We ran HSE06 hybrid DFT on the S(O)-Sn(Hf) associate in monoclinic hafnium oxide (charge +1, spin 1/2, on the O site with 3 Hf at a mean 2.08 Å, about C1 symmetry, nucleus: Hf with 6 O at 2.03 to 2.23 Å and 1 S at 2.82 Å, 2.82 Å from the atom with the most spin) (remark: this charge is never the stable one; the isotropic part lacks core polarization) and found that its ¹⁷⁷Hf Fermi contact hyperfine interaction is 7.17 MHz and its ¹⁷⁷Hf dipolar HFC A_dip (A∥ = A_iso + 2A_dip) is 4.13 MHz.